Q: What does DFT-r2SCAN give for Pd<sub>4</sub>CdSi<sub>3</sub> in Pmn2<sub>1</sub>, No. 31?
A: The total magnetic moment per atom is 0.00 Bohr magnetons per atom.

Q: What does DFT-r2SCAN give for Sm<sub>3</sub>ThP<sub>4</sub> in Cmmm, No. 65?
A: The rigidity modulus is 62 GPa and the E-modulus is 152 GPa.

Task: estimate the DFT-r2SCAN result for Pd<sub>5</sub>SnSi in P4/mmm, No. 123.
Answer: total magnetic moment per atom 0.00 Bohr magnetons per atom

Task: estimate the DFT-r2SCAN result for the (110) facet of Ti$_2$KCs$_5$O$_7$ in Pc, No. 7.
Answer: surface energy 0.34 J m⁻²

Q: What does DFT-HSE06 give for Y2WO6 in P321?
A: The theoretical bandgap is 4.77 eV.

Q: What does DFT-PBEsol give for Ta<sub>5</sub>AlSb<sub>2</sub> in I4/mcm, No. 140?
A: The V/N is 17.8 A^3/atom.

Task: estimate the DFT-r2SCAN result for Ir<sub>2</sub>InP in Pmmn, No. 59.
Answer: ρ<sub>calc</sub> 13.24 g/cm3, energy above the convex hull of competing phases -43 meV per atom, cohesive energy 5.50 eV atom⁻¹ and DOS at E<sub>F</sub> 0.25 per eV per atom

Task: estimate the r2SCAN+U result for CaV2O5 in Pmmn (temperature: 300).
Answer: four-phonon contribution to the total scattering rate of heat-carrying phonons at 300 K (BTE, r2SCAN+U) 7.4 % and MFP above which phonons contribute half of κ<sub>L</sub> at 300 K from the Boltzmann transport equation with r²SCAN+U 13.3 nm

Task: estimate the DFT-HSE06 result for CsAuSiTe<sub>3</sub> in P2<sub>1</sub>3, No. 198.
Answer: theoretical bandgap 1.77 eV

Q: What does DFT-r2SCAN give for MnGeO4 in Pmn21?
A: The V/N is 9.3 A^3/atom.

Q: What does DFT-HSE06 give for BeTe in F-43m?
A: The theoretical min. direct gap is 4.49 eV.
When BeTe (F-43m) is measured, the smallest direct gap is 4.1 eV (298 K).

Q: What does perturbation theory (r2SCAN) give for AuInSiTe4 in I-4 (temperature: 900, bands: hse06, carriers: electrons, doping: 19)?
A: The ε<sub>inf</sub> specified in the AMSET settings is 11.1.